HSE06//r²SCAN+rVV10 gives the initially bare amorphous InGaZnO$_{4}$ surface at an adsorbed HBr coverage of 7.7 nm⁻² (1.16 nm² cell) (remark: a rebuilt layer, which a real surface needn't reach; one patch of a glass that a learned potential made) a valence band edge of the top half of the slab, referenced to the vacuum level of -7.54 eV and an E$_{LUMO}$ − E$_{vac}$ for the upper half of the slab of -4.46 eV.
r²SCAN+rVV10 gives bare buckled-dimer Ge(100), p(2×2) cell, following nitrogen adsorption to 6.3 × 10¹⁴ cm⁻² (1.28 nm² cell) (remark: a rebuilt layer, which a real surface needn't reach; this method missed its lab check on level shifts) a valence band edge of the top half of the slab, referenced to the vacuum level of -4.84 eV and an E$_{LUMO}$ − E$_{vac}$ for the upper half of the slab of -4.25 eV.
r²SCAN+rVV10 gives the hydroxylated monoclinic ZrO$_{2}$(-111) surface bearing 4.5 bridging OH/nm², after 3.0 OH/nm² were substituted by F (1.33 nm² cell) a valence band edge of the top half of the slab, referenced to the vacuum level of -7.00 eV and an E$_{LUMO}$ − E$_{vac}$ for the upper half of the slab of -2.52 eV.
r²SCAN+rVV10 predicts that H-adsorbed wurtzite ZnO(10-10) (17.9 atoms/nm², initially bare) (1.34 nm² cell) (remark: a rebuilt layer, which a real surface needn't reach) has a valence band edge of the top half of the slab, referenced to the vacuum level of -6.42 eV and an E$_{LUMO}$ − E$_{vac}$ for the upper half of the slab of -3.67 eV.
HSE06//r²SCAN+rVV10 gives the hydroxylated (0001) face of hexagonal-phase La$_{2}$O$_{3}$ in a rearranged configuration with OH, after adsorbing 1.7 molecules of HF per square nanometer (1.20 nm² cell) (remark: a rebuilt layer, which a real surface needn't reach) a valence band edge of the top half of the slab, referenced to the vacuum level of -5.61 eV and an E$_{LUMO}$ − E$_{vac}$ for the upper half of the slab of -0.91 eV.
r²SCAN+rVV10 predicts that F-substituted β-Si$_{3}$N$_{4}$(10-10) (6.0 N nm⁻² removed from the bare surface, 3 F added per N removed) (1.32 nm² cell) (remark: a rebuilt layer, which a real surface needn't reach) has a valence band edge of the top half of the slab, referenced to the vacuum level of -8.01 eV and an E$_{LUMO}$ − E$_{vac}$ for the upper half of the slab of -2.45 eV.
r²SCAN+rVV10 gives initially bare α-quartz SiO2(0001), closed by siloxane bridges, after replacing 2.8 O per nm² by 2 F each (1.44 nm² cell) (remark: a rebuilt layer, which a real surface needn't reach) a valence band edge of the top half of the slab, referenced to the vacuum level of -9.09 eV and an E$_{LUMO}$ − E$_{vac}$ for the upper half of the slab of -1.94 eV.
HSE06//r²SCAN+rVV10 predicts that initially clean a-HfO$_{2}$ after O → 2 F exchange at 2.5 O sites per nm² (1.20 nm² cell) (remark: a rebuilt layer, which a real surface needn't reach; one patch of a glass that a learned potential made) has a valence band edge of the top half of the slab, referenced to the vacuum level of -7.88 eV and an E$_{LUMO}$ − E$_{vac}$ for the upper half of the slab of -2.42 eV.
HSE06//r²SCAN+rVV10 gives the hydroxylated β-Ga$_{2}$O$_{3}$(010) surface (initially 5.8 terminal OH nm⁻² and 5.8 bridging OH nm⁻²) at an adsorbed HF coverage of 0.7 nm⁻² (1.37 nm² cell) a valence band edge of the top half of the slab, referenced to the vacuum level of -8.02 eV and an E$_{LUMO}$ − E$_{vac}$ for the upper half of the slab of -3.31 eV.
HSE06//r²SCAN+rVV10 gives initially bare α-MoO3(010), after replacing 1.5 O per nm² by 2 F each (1.29 nm² cell) (remark: the slab may be too thin) a valence band edge of the top half of the slab, referenced to the vacuum level of -9.75 eV and an E$_{LUMO}$ − E$_{vac}$ for the upper half of the slab of -6.80 eV.
r²SCAN+rVV10 gives initially clean MgO(100) with 11.4 adsorbed HBr molecules per nm² (1.41 nm² cell) (remark: a rebuilt layer, which a real surface needn't reach) a valence band edge of the top half of the slab, referenced to the vacuum level of -7.25 eV and an E$_{LUMO}$ − E$_{vac}$ for the upper half of the slab of -2.90 eV.
HSE06//r²SCAN+rVV10 predicts that 4H-SiC(0001), with one H on each top Si atom, after replacing 1.0 H per nm² by F (0.98 nm² cell) (remark: on the hexagonally stacked one of this polytype's two terraces; r2SCAN+rVV10 missed its lab check on level shifts) has a valence band edge of the top half of the slab, referenced to the vacuum level of -6.96 eV and an E$_{LUMO}$ − E$_{vac}$ for the upper half of the slab of -3.29 eV.